Computed values

SiO2(101) (α-cristobalite, 4.9 single SiOH/nm²), reaction Mo(CO)6 → Mo(CO)5* + CO, 1.63 nm² surface unit cell; ωB97M-V//r2SCAN+rVV10 (remark: r2SCAN+rVV10 missed its lab check on barriers); E_a from the adsorbed state: 1.32 eV; apparent barrier (transition state vs. separated reactants): 0.75 eV
amorphous Si3N4 with 4.3 NH2 and 4.3 NH per nm², reaction [C7H5O2]* + Hf(NMe2)4 → NMe2* + [C7H5O2]Hf(NMe2)3 (Hf(NMe2)4 = tetrakis(dimethylamido)hafnium) at a full inhibitor layer of benzoic acid (bound by PhCOOH + NH2* → C7H5O2* + NH3; 4.3 per nm²), 1.16 nm² cell, gas at 10 Pa; transition-state theory on HSE06-D3(BJ)//r2SCAN+rVV10 (remark: not checked against measurements; from a constrained structure, not a true saddle; its edge-sharing tetrahedra may be unusually reactive; one patch of a glass that a learned potential made; the slab has a lower form; with estimated vibrations); decadic logarithm of the rate coefficient in s⁻¹ for reaction out of the adsorbed state at 250 °C: -88.2
amorphous HfO2 with 6.7 OH per nm², reaction SiH3(nBu) → SiH2(nBu)* + H* (with one of the surface's OH pulled off it and onto the Si in the product's settled form, so that the unit has no bond to the surface; SiH3(nBu) = butylsilane), 1.19 nm² cell, gas at 10 Pa; transition-state theory on optB88-vdW//r2SCAN+rVV10 (remark: r2SCAN+rVV10 missed its lab check on sticking probabilities; one patch of a glass that a learned potential made; with estimated vibrations); decadic logarithm of the rate coefficient in s⁻¹ for reaction out of the adsorbed state at 250 °C: 1.0
pristine Cu(111), reaction HfCp(OMe)3 → Hf(C5H5)(OMe)2* + OMe* (HfCp(OMe)3 = (cyclopentadienyl)trimethoxohafnium) at a full inhibitor layer of acetylacetone (enol) (bound by Hacac → C5H7O2* + ½ H2; 2.7 per nm²), surface cell area 1.48 nm², p = 10 Pa; transition-state theory on r2SCAN+rVV10 (remark: not checked against measurements; a product has no bond to the surface, and might desorb; an unconfirmed saddle; the inhibitors move aside, over an unknown barrier; with estimated vibrations); log10 of the reverse rate constant in s⁻¹ at 250 °C: 6.8